Compound & Space group & Method & Calculated minimum direct band gap [eV] \\
\hline
Ba2ScBiO6 & R-3 & DD-RSH-CAM & 4.685 \\
trigonal MgPbSnSe3 & No. 156 & hybrid DFT (HSE06) & 0.625 \\